1. MgCu2-type BaPd2 (331): r2SCAN meta-GGA work function 2.65 eV
2. TbY2Ni6B6C3 (116) [I4/mmm], NSP calculation: r2SCAN meta-GGA work function 4.00 eV
3. ZrAg3 (101) [I4/mmm]: r2SCAN meta-GGA work function 4.39 eV
4. Y2O (0001) [P-3m1]: r2SCAN meta-GGA work function 2.41 eV